Calculated properties

Ru (space group Fm-3m), constant hydrostatic P = 4 GPa, tension ∥ [111], other σ_ij relaxed, σ and ε referenced to the state under P alone
functional: DFT (PBEsol)
remark: not checked against measurements; in r2SCAN an instability sets in before the peak
ideal tensile strength (first peak of the true stress): 57.9 GPa
engineering tensile strain at the peak stress: 20 %

ZrN (space group Fm-3m), constant hydrostatic P = 8 GPa, tension ∥ [100], other σ_ij relaxed, σ and ε referenced to the state under P alone
functional: DFT (PBEsol)
remark: not checked against measurements; in r2SCAN an instability sets in before the peak
ideal tensile strength (first peak of the true stress): 37.7 GPa
engineering tensile strain at the peak stress: 12.5 %

Rh (space group Fm-3m), tensile loading in the [211] direction, uniaxial stress state
functional: DFT (r2SCAN)
remark: this method missed its lab check; run without spin, though a magnetic state lies lower at the highest stress; in r2SCAN an instability sets in before the peak
ideal tensile strength (first peak of the true stress): 29.6 GPa
ratio of the ideal strength to the Young's modulus: 0.068

AlN (space group F-43m), tensile loading in the [110] direction, uniaxial stress state
functional: DFT (r2SCAN)
remark: this method missed its lab check
ideal tensile strength (first peak of the true stress): 33.0 GPa
ratio of the ideal strength to the Young's modulus: 0.096

ZnS (space group F-43m), tensile loading in the [110] direction, uniaxial stress state
functional: RPBE
remark: the same calculation in r2SCAN missed its lab check
ideal tensile strength (first peak of the true stress): 9.74 GPa

TaAl3 (space group I4/mmm), D0_22, constant P = −2 GPa, tension ∥ [001], other stress components relaxed, stress and strain relative to the hydrostatic reference
functional: DFT (r2SCAN)
remark: not checked against measurements; in r2SCAN an instability sets in before the peak
ideal tensile strength (first peak of the true stress): 31.0 GPa
engineering tensile strain at the peak stress: 25 %